compound; system; functional; remark; shift in Ta 4f core-electron binding energy (CEBE) on going from TaF5 gas (vacuum-level zero) to the solid (Fermi-level zero) [eV]
amorphous Ta2O5 between TiN(001) electrodes; "Ta atom (bonded to 4 O at 1.72 to 1.94 Å; 3.0 Å into the amorphous Ta2O5 from the electrode's outer plane) in a stack"; r2SCAN ΔSCF; "atoms' shifts narrowly missed their lab check; one small model of the interface; a final state screened by an electron from the metal, up to 1 eV under the poorly screened one; the oxide's binding energies are probably too high"; -10.40